First-principles data

crystal, space group, case, theory, result
Fe6Ga, R-3m, -, DFT (r2SCAN), mean density of states in a window of roughly ±0.2 eV centred on EF 0.467 states/eV per atom; spin polarization P close to the Fermi level -26.43 %; maximum local spin moment 2.776 μB
Nb2MnPd, P4/mmm, "(110)-oriented surface, 4.1 Å thick film", DFT (r2SCAN), mean density of states in a window of roughly ±0.2 eV centred on EF 1.073 states/eV per atom